* bare W(110), reaction Hf(NMe2)4 → Hf(NMe2)3* + NMe2* (Hf(NMe2)4 = tetrakis(dimethylamido)hafnium) at a full inhibitor layer of 1-hexyne (bound by BuCCH → C6H9* + ½ H2; 5.4 per nm²), less one molecule per cell,, 1.48 nm² cell, gas at 10 Pa: transition-state theory on optB88-vdW//r2SCAN+rVV10 (remark: not checked against measurements; from a constrained structure, not a true saddle; with estimated vibrations) log10 of the rate constant of the reaction from the adsorbed state in s⁻¹ (250 °C) -36.4
* bare TiN(100), reaction Mo(cht)(CO)3 → C10H7MoO3* + H* (by C-H scission, with the H going to the surface's N; Mo(cht)(CO)3 = tricarbonyl(cycloheptatriene)molybdenum), 1.16 nm² cell, gas at 10 Pa: transition-state theory on rev-vdW-DF2//r2SCAN+rVV10 (remark: this method missed its lab check on sticking probabilities; the adsorbed molecule has a nearly broken bond; with estimated vibrations) log10 of the rate constant of the reaction from the adsorbed state in s⁻¹ (250 °C) -4.4